DFT results

Q: What does DFT-PBE give for the (10-10) facet of TaNb₂C₃ [P-3m1, trigonal] (slab thickness = 10.9 Å) (remark: doubtful: it includes the strain energy of another functional's geometry)?
A: The surface formation energy is 3.2 J m-2.